{"formula": "Y_Mo + H adatom pair in a suspended 2H-MoS2 monolayer", "xc": "DFT-HSE06", "remark": "the same atoms are lower as another defect; not checked against measurements", "binding energy (positive if they attract) (between neutral defects) [eV]": 1.56}
{"formula": "Zn on In's site beside a vacancy of Se in free-standing monolayer InSe", "xc": "rev-vdW-DF2", "remark": "not checked against measurements", "binding energy (positive if they attract) (between neutral defects) [eV]": 0.36}
{"formula": "Zr_Mo + H adatom pair in a suspended 2H-MoTe2 monolayer", "xc": "DFT-HSE06", "remark": "the same atoms are lower as another defect; not checked against measurements", "binding energy (positive if they attract) (between neutral defects) [eV]": 1.19}
{"formula": "complex of F_S and an adjacent in-plane V_S in a free-standing 2H-phase WS2 monolayer", "xc": "DFT-HSE06", "remark": "not checked against measurements", "binding energy (positive if they attract) (between neutral defects) [eV]": 0.17}
{"formula": "Mn on W's site beside O on Se's site in free-standing monolayer 2H-WSe2", "xc": "DFT-HSE06", "remark": "not checked against measurements", "binding energy (positive if they attract) (between neutral defects) [eV]": 0.24}